{"formula": "amorphous Ta2O5 with 4.7 OH per nm²", "case": "reaction O-H* + O-AlMe2* → (O)2AlMe* + CH4 (later ligand exchange; following O-H* + AlMe3 → O-AlMe2* + CH4; the grafted Al is bonded to one O and one OH of the surface), 1.27 nm² cell", "xc": "transition-state theory on HSE06-D3(BJ)//r²SCAN+rVV10", "remark": "r2SCAN+rVV10 missed its lab check on barriers; one patch of a glass that a learned potential made", "log10[k(100 °C)/s⁻¹]": -0.7, "log10[k(200 °C)/s⁻¹]": 2.1, "log10[k(300 °C)/s⁻¹]": 3.8, "log10[k(400 °C)/s⁻¹]": 5.1}
{"formula": "m-HfO2", "case": "(S_O–Sn_Hf) defect complex, charge +1, spin 1/2, on the O site with 3 Hf at a mean 2.08 Å, about C1 symmetry, nucleus: O with 4 Hf at 2.15 to 2.24 Å, 2.84 Å from the atom with the most spin", "xc": "DFT-HSE06", "remark": "this charge is never the stable one", "smallest-magnitude principal value of the ¹⁷O hyperfine tensor [MHz]": -5.20, "principal component of A(¹⁷O) with the second-largest magnitude [MHz]": -5.25, "¹⁷O HFC principal value Aii (greatest in magnitude) [MHz]": -23.9, "core contribution to the ¹⁷O Fermi contact term [MHz]": 5.08}
{"formula": "W on Mo's site in free-standing monolayer MoS2 (2H) under 2% biaxial tension", "xc": "r²SCAN+rVV10", "thermodynamically stable charge state with the Fermi level at mid-gap [e]": 0.00}
{"formula": "zinc-blende GaP", "case": "Nb_Ga, charge +1, spin 1/2, about D2d symmetry, nucleus: P with 3 Ga at 2.39 to 2.41 Å and 1 Nb at 2.42 Å, 2.42 Å from the atom with the most spin, mean of 4 alike", "xc": "DD-PBE0 on HSE06 geometries", "remark": "the isotropic part lacks core polarization", "isotropic hfcc a(³¹P) [MHz]": -44.3, "dipolar ³¹P hyperfine coupling T (A∥ = A_iso + 2T) [MHz]": -3.04}
{"formula": "GaAs", "sg": "F-43m", "case": "Si on As's site at the Ga core of the Lomer edge dislocation, Burgers vector 1/2⟨110⟩, line along ⟨110⟩, glide plane (001), core structure: 5/7 ring, one defect per 16.0 Å of line", "xc": "DFT-r2SCAN", "remark": "this method missed its lab check in Si; may be much too strong, as the cell's other dislocations add to the shear; the clean dislocation would itself be charged; includes the potential of a charged line, which depends on the cell; the crystal between the cell's cores is strongly sheared", "binding energy to the dislocation in charge state -1 (positive = attractive) [eV]": 0.11}
{"formula": "MFM capacitor at V = 0 (film: Pca21 HfO2 (001), both electrodes: TaN (111) with Ta termination)", "case": "8 cation planes thick, rock-salt TaN strained to fit the film, abrupt single-domain model, polarization counted from cubic fluorite", "xc": "PBEsol on r²SCAN+rVV10 geometries", "remark": "the same calculation in r2SCAN+rVV10 missed its lab check; an electrode reconstructed; includes any change in the interface's bonding", "ΔφBn on switching P from pointing toward the electrode to pointing away from it [eV]": -0.79}
{"formula": "monoclinic ZrO2", "sg": "P21/c", "case": "interstitial N, net spin 0 μB at charge +3 and 1 μB at charge +2", "xc": "DFT-HSE06", "remark": "such barriers missed their lab check, and real ones can be far lower", "height of the crossing point above the initial-state minimum in the configuration coordinate diagram, electron capture at q = +3 [eV]": 1.53, "electron capture barrier from Marcus theory (initial charge state +3) [eV]": 1.46}
{"formula": "W", "sg": "Im-3m", "case": "ordered alloy with Au on 1 of 16 W sites, neutral W15Au cell of symmetry Pm-3m, in tension along [100], other stresses relaxed", "xc": "RPBE", "true stress at 15% tensile strain [GPa]": 18.6, "true stress at 17.5% tensile strain [GPa]": 18.0}
{"formula": "Si3Ge (P-4m2) with V on 6.25% of the Ge sites (7.5×10²⁰ cm⁻³)", "case": "ordered alloy, periodic array of neutral dopants, at the undoped r2SCAN lattice, no spin-orbit coupling", "xc": "LAK on r²SCAN geometries", "remark": "not checked against measurements", "energy of the conduction-band valley at fractional position 0.33 along the Γ→Z line relative to the conduction-band minimum, undoped host [eV]": 0.156}
{"formula": "the reaction Ni(CO)4* → Ni(CO)3* + CO* on Ni-terminated δ-Ni2Si(100) (axes b < a < c) precovered with 7.6 H per nm²", "case": "1.05 nm² cell", "xc": "harmonic transition-state theory on optB88-vdW//rev-vdW-DF2", "remark": "the same calculation in rev-vdW-DF2 missed its lab check on clean surfaces' barriers; the layer rearranges into a higher form than its reference, and a lower one may exist; an adsorbed state may be short-lived; it may split as it lands; the barrier may be too high, as the path starts above the reactants' lowest state; may be too fast, as any rise to the separated fragments isn't counted", "log10(kf/s⁻¹) at 200 °C": 6.5, "log10(kf/s⁻¹) at 300 °C": 7.5, "log10(kf/s⁻¹) at 400 °C": 8.2}
{"formula": "TaAl3", "sg": "I4/mmm", "case": "D022 structure, under a constant hydrostatic pressure of 8 GPa, in tension along [001], other stresses relaxed, stress and strain counted from the hydrostatic state", "xc": "DFT-r2SCAN", "strain perpendicular to both the pulling direction and [100] at 1% axial extension [%]": -0.2, "strain perpendicular to both the pulling direction and [100] at 2.5% axial extension [%]": -0.4, "strain perpendicular to both the pulling direction and [100] at 5% axial extension [%]": -0.7, "strain perpendicular to both the pulling direction and [100] at 7.5% axial extension [%]": -1.0, "strain perpendicular to both the pulling direction and [100] at 10% axial extension [%]": -1.3, "strain perpendicular to both the pulling direction and [100] at 12.5% axial extension [%]": -1.5}
{"formula": "distorted form of the adsorbate-free c-TaN(100) surface", "case": "surface Ta atom (bonded to 5 N, and to O of the adsorbate; 0.7 Å below the adsorbate-free surface's top heavy atom; one of 2 alike) beside intact adsorbed W(CO)6, coverage 0.65 per nm²", "xc": "r²SCAN ΔSCF on r²SCAN+rVV10 geometries", "remark": "its lab check passed, but had no case like this; the thin slab distorts; the surface is metastable, as it has a lower form; a lower magnetic state wasn't used; the slab is probably too thin, so it may be 0.4 eV off", "Ta 4f7/2 binding energy shift relative to the substrate peak [eV]": 0.08, "initial-state component of the Ta 4f7/2 binding energy shift with respect to the substrate line [eV]": -0.03, "final-state contribution to the Ta 4f7/2 core-level shift relative to the substrate peak [eV]": 0.11}
{"formula": "initially clean Nb(110) after adsorption of 3.3 H atoms per nm²", "case": "0.92 nm² cell", "xc": "r²SCAN+rVV10", "remark": "this method missed its lab check on level shifts", "φ [eV]": 4.59, "work function change relative to the unmodified surface [eV]": -0.10}
{"formula": "InGaZnO4 (amorphous, surface OH: 6.9 nm⁻²)", "case": "band of the rock of CH3 bonded to C (mixed with the C-C stretch of CH3 bonded to C; the lower in wavenumber of 2 such; one mode per cell) at the reacting site before the step O-SiH2(NEt2)* + H2O → O-SiH2(OH)* + HNEt2 (earlier: SiH2(NEt2)2 binds at O-H and loses NEt2 as HNEt2), 1.2 nm² cell", "xc": "rev-vdW-DF2", "remark": "such values missed their lab check in r2SCAN+rVV10; one small patch, and a learned potential made the glass", "harmonic frequency ω [cm^-1]": 1064}
{"formula": "SiH3SiH2* on CsCl-structured RuSi(110), Ru/Si-terminated, precovered with 7.2 Cl nm⁻²", "case": "0.97 nm² cell", "xc": "rev-vdW-DF2", "remark": "this method missed its lab check on clean surfaces; the surface itself rearranges; an adsorbate has partly split", "formation energy relative to SiH4(g) and H2(g) [eV]": -1.23}
{"formula": "α-Al2O3", "sg": "R-3c", "case": "C on O's site next to Hf on Al's site, charge +1, atom: O with 3 Al at 1.81 to 2.12 Å and 1 Hf at 1.97 Å, 2.0 Å from the defect", "xc": "r²SCAN ΔSCF", "remark": "such values missed their lab check", "ΔBE(O 1s) vs. defect-free bulk [eV]": 0.28, "O 1s initial-state CLS vs. defect-free bulk [eV]": 0.53, "core-hole screening component of the oxygen 1s XPS chemical shift vs. the defect-free crystal [eV]": -0.25}